Ba3W2O9 (space group R-3c), Mg substituting for W, 1 in 4 by PBEsol -> ΔE_sub 9.27 eV
Ta4Mo, (100)-oriented film, approx. thickness: 11 Å, orientation: {210} (parent cubic basis), substitution: Zr for outermost Ta by vdW-DF2 -> electronic density of states near the Fermi level (within about 0.2 eV) 1.195 states/eV per atom